DFT results

* TeO2 (P21/c): r2SCAN+rVV10 enthalpy of formation -1.02 eV atom⁻¹; vs measured: TeO2 (P41212): formation enthalpy = -324.8 kJ/mol